At the RPBE level, P substituting for Co at the Σ3 (112)[1-10] symmetric tilt grain boundary in fluorite CoSi2 (one solute atom per 1.04 nm²) (remark: not checked against measurements) shows a segregation energy from a substitutional site in bulk CoSi2 (negative if bound) (most stable site) of -0.51 eV.
According to r2SCAN meta-GGA, Mn substituting for Co at the coincidence interface of Si-terminated CoSi2(111) with N-terminated wurtzite AlN(000-1) (substituting for Co 1.1 Å from the interface plane, one solute atom per 1.10 nm², matched at 9:13 surface cells, rotated by 13.9°, AlN strained by 0.7% and 0.7%) (remark: not checked against measurements; an idealized interface, with no sites tried inside the AlN) has a segregation energy from a substitutional site in bulk CoSi2 (negative if bound) of -0.95 eV.
At the r2SCAN meta-GGA level, Cl replacing Co at the coincident-site interface formed by Si-terminated CoSi₂(111) and Si-terminated 3C-SiC(111) (Co-site substitutional solute 1.9 Å off the interface plane, 1 solute per 1.10 nm², 9:13 surface-cell ratio, 13.9° in-plane rotation, SiC under 1.5% and 1.5% strain) (remark: not checked against measurements; an idealized interface, with no sites tried inside the SiC; a lower, rearranged form isn't counted) shows a segregation energy from a substitutional site in bulk CoSi2 (negative if bound) of -0.68 eV.